DFT results

Hg2Zn3SeS3Te [Pm]; PBEsol; mixing enthalpy with respect to R3m Hg2Zn3Se4Te and R3m Hg2Zn3S4Te -1.411 meV atom⁻¹